Relaxed structures from a DFT study of atomic H adsorbed on Ru/Si-terminated CsCl-type RuSi(110) precovered with 7.2 Cl per nm²

They can include metastable forms and reference structures, such as a clean host or a free molecule. Learned potentials proposed many of the starting structures, and made any amorphous part.

A slab (Cl7HRu32Si32), relaxed in rev-vdW-DF2 with the first 32 atoms held:
72
Lattice="10.1525 0 0 -3.3842 9.5719 0 0 0 22.5" pbc="T T F"
Ru 0.846 1.196 6
Si 3.384 1.196 6
Ru 5.922 1.196 6
Si 8.46 1.196 6
Si 0 3.59 6
Ru 2.538 3.59 6
Si 5.076 3.59 6
Ru 7.614 3.59 6
Ru -0.846 5.982 6
Si 1.692 5.982 6
Ru 4.23 5.982 6
Si 6.768 5.982 6
Si -1.692 8.375 6
Ru 0.846 8.375 6
Si 3.384 8.375 6
Ru 5.922 8.375 6
Si 0 0 8.072
Ru 2.538 0 8.072
Si 5.076 0 8.072
Ru 7.614 0 8.072
Ru -0.846 2.393 8.072
Si 1.692 2.393 8.072
Ru 4.23 2.393 8.072
Si 6.768 2.393 8.072
Si -1.692 4.786 8.072
Ru 0.846 4.786 8.072
Si 3.384 4.786 8.072
Ru 5.922 4.786 8.072
Ru -2.538 7.179 8.072
Si 0 7.179 8.072
Ru 2.538 7.179 8.072
Si 5.076 7.179 8.072
Ru 0.835 1.18 10.024
Ru 2.569 3.604 10.023
Ru 5.971 1.188 10.084
Si 5.066 3.608 10.145
Ru -0.87 5.997 10.084
Ru 4.255 5.991 10.092
Ru 0.856 8.384 10.09
Ru 5.894 8.393 10.116
Si 3.377 1.245 10.185
Si 8.501 1.175 10.227
Si 0.028 3.526 10.165
Ru 7.585 3.618 10.196
Si 1.687 5.952 10.155
Si 6.774 6.021 10.22
Si -1.69 8.425 10.18
Si 3.362 8.378 10.206
Ru 2.529 0.134 12.103
Ru 4.28 2.486 12.097
Ru 0.851 4.676 12.055
Si 0.003 7.147 12.149
Ru 2.45 7.124 12.123
Si 5.037 7.199 12.111
Si 6.846 2.282 12.165
Ru -0.753 2.357 12.166
Ru -2.426 7.256 12.164
Ru 4.193 9.533 12.248
Ru 5.84 4.92 12.252
Si 8.411 4.907 12.261
Si 3.291 4.759 12.386
Si 1.651 9.497 12.417
Si 0.037 0.068 12.52
Si 1.759 2.39 12.818
H 5.412 5.975 13.471
Cl 5.944 3.134 14.098
Cl -1.02 3.998 14.2
Cl 2.859 5.959 14.351
Cl -2.925 8.365 14.385
Cl 0.577 9.457 14.357
Cl 4.096 9.562 14.608
Cl 1.856 2.506 14.926

A slab (Cl7HRu32Si32), relaxed in rev-vdW-DF2 with the first 32 atoms held:
72
Lattice="10.1525 0 0 -3.3842 9.5719 0 0 0 22.5" pbc="T T F"
Ru 0.846 1.196 6
Si 3.384 1.196 6
Ru 5.922 1.196 6
Si 8.46 1.196 6
Si 0 3.59 6
Ru 2.538 3.59 6
Si 5.076 3.59 6
Ru 7.614 3.59 6
Ru -0.846 5.982 6
Si 1.692 5.982 6
Ru 4.23 5.982 6
Si 6.768 5.982 6
Si -1.692 8.375 6
Ru 0.846 8.375 6
Si 3.384 8.375 6
Ru 5.922 8.375 6
Si 0 0 8.072
Ru 2.538 0 8.072
Si 5.076 0 8.072
Ru 7.614 0 8.072
Ru -0.846 2.393 8.072
Si 1.692 2.393 8.072
Ru 4.23 2.393 8.072
Si 6.768 2.393 8.072
Si -1.692 4.786 8.072
Ru 0.846 4.786 8.072
Si 3.384 4.786 8.072
Ru 5.922 4.786 8.072
Ru -2.538 7.179 8.072
Si 0 7.179 8.072
Ru 2.538 7.179 8.072
Si 5.076 7.179 8.072
Ru 2.546 3.582 10.049
Ru -0.86 5.987 10.036
Ru 0.82 1.197 10.129
Ru 5.953 1.202 10.115
Ru 7.674 3.574 10.121
Ru 4.199 5.994 10.086
Si 6.781 5.998 10.143
Ru 0.86 8.415 10.056
Ru 5.9 8.381 10.109
Si 3.377 1.208 10.181
Si 8.449 1.201 10.235
Si 0.017 3.582 10.161
Si 5.085 3.584 10.158
Si 1.646 5.99 10.175
Si -1.637 8.35 10.225
Si 3.354 8.357 10.203
Ru 5.954 4.812 12.05
Ru 4.201 2.46 12.107
Ru 0.836 4.749 12.08
Ru -2.507 7.126 12.136
Si -3.36 9.528 12.127
Ru 2.599 0.016 12.171
Si -1.659 4.809 12.249
Ru 2.41 7.114 12.159
Si 5.048 7.183 12.236
Si 1.661 9.46 12.176
Ru 4.187 9.524 12.211
Ru -0.787 2.327 12.278
Si 6.712 2.354 12.325
Si 3.412 4.74 12.259
Si 1.725 2.378 12.422
Si -0.061 7.254 12.894
H -0.281 1.239 13.432
Cl 6.165 6.647 14.208
Cl 5.521 2.503 14.307
Cl -1.315 3.779 14.285
Cl 2.907 5.669 14.264
Cl 2.115 1.082 14.404
Cl 4.167 9.422 14.572
Cl -0.102 7.112 14.992

A slab (Cl7HRu32Si32), relaxed in rev-vdW-DF2 with the first 32 atoms held:
72
Lattice="10.1525 0 0 -3.3842 9.5719 0 0 0 22.5" pbc="T T F"
Ru 0.846 1.196 6
Si 3.384 1.196 6
Ru 5.922 1.196 6
Si 8.46 1.196 6
Si 0 3.59 6
Ru 2.538 3.59 6
Si 5.076 3.59 6
Ru 7.614 3.59 6
Ru -0.846 5.982 6
Si 1.692 5.982 6
Ru 4.23 5.982 6
Si 6.768 5.982 6
Si -1.692 8.375 6
Ru 0.846 8.375 6
Si 3.384 8.375 6
Ru 5.922 8.375 6
Si 0 0 8.072
Ru 2.538 0 8.072
Si 5.076 0 8.072
Ru 7.614 0 8.072
Ru -0.846 2.393 8.072
Si 1.692 2.393 8.072
Ru 4.23 2.393 8.072
Si 6.768 2.393 8.072
Si -1.692 4.786 8.072
Ru 0.846 4.786 8.072
Si 3.384 4.786 8.072
Ru 5.922 4.786 8.072
Ru -2.538 7.179 8.072
Si 0 7.179 8.072
Ru 2.538 7.179 8.072
Si 5.076 7.179 8.072
Ru 0.826 1.186 10.049
Ru 2.575 3.599 10.02
Ru 5.966 1.206 10.073
Si 0.059 3.536 10.126
Si 5.079 3.603 10.147
Ru -0.871 6.005 10.101
Ru 4.235 6.004 10.067
Ru 0.853 8.384 10.09
Ru 5.891 8.393 10.124
Si 3.377 1.235 10.193
Si 8.483 1.169 10.249
Ru 7.71 3.566 10.203
Si 1.685 5.937 10.161
Si 6.748 6.024 10.191
Si -1.696 8.42 10.18
Si 3.348 8.362 10.208
Ru 2.526 0.112 12.115
Ru 4.273 2.46 12.104
Ru 0.847 4.601 12.061
Ru 5.836 4.812 12.113
Ru 2.424 7.1 12.126
Si 5.05 7.145 12.133
Si 6.817 2.316 12.21
Si 8.332 4.966 12.191
Si -0.013 7.15 12.157
Ru -2.468 7.259 12.172
Ru 4.128 9.52 12.233
Ru -0.75 2.234 12.314
Si 3.298 4.753 12.395
Si 1.634 9.497 12.429
Si 0.079 0.019 12.49
Si 1.801 2.375 12.872
H 9.508 1.33 13.678
Cl -0.943 4.107 14.068
Cl 5.876 3.152 14.169
Cl 2.975 5.899 14.355
Cl 7.187 8.318 14.403
Cl 0.524 9.387 14.362
Cl 4.015 9.432 14.6
Cl 1.873 2.502 14.982

A slab (Cl7HRu32Si32), relaxed in rev-vdW-DF2 with the first 32 atoms held:
72
Lattice="10.1525 0 0 -3.3842 9.5719 0 0 0 22.5" pbc="T T F"
Ru 0.846 1.196 6
Si 3.384 1.196 6
Ru 5.922 1.196 6
Si 8.46 1.196 6
Si 0 3.59 6
Ru 2.538 3.59 6
Si 5.076 3.59 6
Ru 7.614 3.59 6
Ru -0.846 5.982 6
Si 1.692 5.982 6
Ru 4.23 5.982 6
Si 6.768 5.982 6
Si -1.692 8.375 6
Ru 0.846 8.375 6
Si 3.384 8.375 6
Ru 5.922 8.375 6
Si 0 0 8.072
Ru 2.538 0 8.072
Si 5.076 0 8.072
Ru 7.614 0 8.072
Ru -0.846 2.393 8.072
Si 1.692 2.393 8.072
Ru 4.23 2.393 8.072
Si 6.768 2.393 8.072
Si -1.692 4.786 8.072
Ru 0.846 4.786 8.072
Si 3.384 4.786 8.072
Ru 5.922 4.786 8.072
Ru -2.538 7.179 8.072
Si 0 7.179 8.072
Ru 2.538 7.179 8.072
Si 5.076 7.179 8.072
Ru 5.923 1.174 10.037
Ru 7.637 3.597 10.036
Ru 0.868 1.207 10.069
Ru 2.526 3.602 10.122
Ru -0.843 5.992 10.1
Ru 4.216 5.983 10.111
Ru 0.848 8.366 10.109
Ru 5.918 8.351 10.069
Si 3.408 1.183 10.182
Si -0.024 3.588 10.157
Si 5.125 3.555 10.159
Si 1.686 5.989 10.192
Si 6.787 5.966 10.181
Si -1.75 8.416 10.216
Si 3.385 8.402 10.157
Si 8.459 1.203 10.253
Ru 4.311 2.401 12.096
Ru 5.942 4.709 12.095
Si -0.074 7.223 12.053
Ru 2.518 0.045 12.18
Si 1.708 2.325 12.198
Ru -0.836 2.453 12.154
Ru 0.766 4.792 12.175
Si 3.311 4.844 12.166
Si 5.137 7.191 12.203
Ru 7.557 7.186 12.18
Ru 2.547 7.252 12.174
Ru 4.186 9.559 12.155
Si 5.041 0.074 12.418
Si 8.377 4.802 12.429
Si 6.832 2.353 12.785
Si -3.364 9.565 12.824
H 1.091 6.433 13.116
Cl 0.888 3.279 14.208
Cl 4.195 4.207 14.157
Cl 3.973 7.654 14.227
Cl -2.053 6.021 14.407
Cl 0.415 9.489 14.403
Cl 10.057 0.079 14.929
Cl 6.894 2.313 14.904
